Crystal & Space group & Functional & Real part ε_1 of the complex permittivity for 633 nm light & Imaginary part of the dielectric function at 633 nm \\
\hline
CaRh2In9 & P6/mmm & r2SCAN & -9.2 & 32 \\
MgHf2Pt9 & P4/mmm & r2SCAN & 23 & 34 \\
Ti2Mn2RuIrSi2 & P-4m2 & r2SCAN & 33 & 21 \\
Ti3NbSn2 & Cmmm & r2SCAN & 0.11 & 23 \\
Ba2MgZn & Fm-3m & r2SCAN & -2.4 & 14 \\
Ni2TiSn & Fm-3m & r2SCAN & 12 & 16 \\
YIr2P & I41/amd & r2SCAN & 5.6 & 21 \\
Y2RhIn3 & Pmm2 & r2SCAN & -1.3 & 17 \\
SrCuAuSn2 & I-4m2 & r2SCAN & 6.0 & 14 \\
Y2Rh3CuGa4 & P-4m2 & r2SCAN & -7.1 & 12 \\
MgRuZn & Imma & r2SCAN & 0.38 & 24 \\
Ti8MnCu3 & P4/mmm & r2SCAN & -2.1 & 27 \\
SrYAu2 & P4/mmm & r2SCAN & -4.3 & 5.9 \\
ScTiNiIr & F-43m & r2SCAN & -0.07 & 14 \\
Sr2Pt4GaSb3 & P-4m2 & r2SCAN & -4.2 & 12 \\
Ca2ZrTaN4 & P2/m & r2SCAN & 3.5 & 0.66 \\
NbTe3 & Cmcm & r2SCAN+rVV10 & 15 & 18 \\
Mg4PdZn & I422 & r2SCAN & -23 & 13 \\
Mn2N (dimanganese nitride) & C2/m & r2SCAN & 7.4 & 20 \\
NbSi & P212121 & r2SCAN & 4.1 & 24 \\
Sr2Zn5Si3 & P4mm & r2SCAN & 7.7 & 19 \\
Rh2FeSi & P4/mmm & r2SCAN & 0.48 & 19 \\
Hf2ZnC & R3m & r2SCAN & -4.1 & 14 \\
CeMgGa & P-62m & r2SCAN & -5.3 & 27 \\